Au-site Ag impurity at the 60° dislocation (b = 1/2⟨110⟩) in gold (Au) (Fm-3m) (Burgers vector b = 1/2⟨110⟩, ξ = ⟨110⟩, glide on (111), linear defect density of 1 per 8.7 Å) was studied in DFT-PBEsol, where its nearest-neighbor distance of Ag at the dislocation core equals 2.82 Å, its Löwdin charge on Ag at the dislocation core equals 0.30 e, its distance of the lowest-energy site from the dislocation core centre equals 3.0 Å and its percentage excess in Voronoi volume at its preferred site in the pristine core equals 3.0 %. Ag interstitial in a-HfSiO4 (total cell charge -1, mean over cells of the lowest-energy site) was studied in DFT-r2SCAN (remark: this method missed its lab check; a learned potential made the glass), where its shortest Ag–X distance (X = any atom) equals 2.60 Å. an extra Ag atom in silicon-rich hydrogenated amorphous silicon nitride (SiN:H) with 13% H (charge -1, mean over cells' lowest sites) was studied in DFT-r2SCAN (remark: this method missed its lab check; the glass is a bond-switching model), where its shortest Ag–X distance (X = any atom) equals 2.13 Å.